First-principles data

Within transition-state theory on rev-vdW-DF2//r2SCAN+rVV10, the reaction [C2H3O2]* + MoOCl4 → Cl* + [C2H3O2]MoOCl3 at a full inhibitor layer of acetic acid (bound by AcOH + OH* → C2H3O2* + H2O; 3.4 per nm²), less one molecule per cell, on OH-terminated amorphous SiO<sub>2</sub> (4.1 OH nm⁻²) (1.45 nm² slab cell, gas phase at 10 Pa) (remark: not checked against measurements; from a constrained structure, not a true saddle; one patch of a glass that a learned potential made; the slab has a lower form; with estimated vibrations) is found to have a base-10 logarithm of the unimolecular rate constant from the adsorbed state in s⁻¹ at 400 °C of -1.2.
The reaction O-H* + Ru(EtCp)2 → O-Ru(EtCp)* + EtCpH (Ru(EtCp)2 = bis(ethylcyclopentadienyl)ruthenium) at a full inhibitor layer of aniline (bound by aniline + OH* → C6H6N* + H2O; 4.5 per nm²), less one molecule per cell, on OH-terminated amorphous Al<sub>2</sub>O<sub>3</sub> (7.2 OH nm⁻²) (1.11 nm² slab cell, gas phase at 10 Pa) was studied in transition-state theory on ωB97M-V//r2SCAN+rVV10 (remark: not checked against measurements; a surface atom is drawn up, over an unknown barrier; crowded by its periodic images; from a constrained structure, not a true saddle; one patch of a glass that a learned potential made; the slab has a lower form; with estimated vibrations), where its base-10 logarithm of the unimolecular rate constant from the adsorbed state in s⁻¹ at 250 °C equals -35.1.